{"formula": "trigonal In3GaTe2Se2", "sg": "P3m1", "case": "Bi_Te defect (site 1 of 2), 1 in 8", "xc": "LDA", "remark": "doubtful: the moment doesn't fit the electron count, so bands are partly filled on this k-mesh", "total spin magnetic moment of the cell [μ_B]": 0.555, "highest spin moment of any atom [μ_B]": 0.104}